Simulation summary

Compound  Space group  Functional  Result
cubic V3CdN  No. 221  SevenNet-0 (machine-learned potential)  bulk modulus 211 GPa
rhombohedral BaSc2SnO6  No. 155  MACE-MPA-0+D3(BJ) (machine-learned potential)  volume 14 Å³/atom